- antiperovskite Sr$_3$SnO: HSE06 (remark: without LO-TO splitting) top optical phonon 244 cm⁻¹
- Hf$_2$Ti$_3$Pt (R$\bar{3}$m, #166): PBEsol (remark: without LO-TO splitting) top optical phonon 365 cm⁻¹
- ZrTiAg (I4mm, #107), uniaxial [100] strain of +1%: PBEsol (remark: without LO-TO splitting) top optical phonon 249 cm⁻¹
- Sr$_2$AuO$_2$Cl (R$\bar{3}$m, #166): vdW-DF2 (remark: without LO-TO splitting) top optical phonon 523 cm⁻¹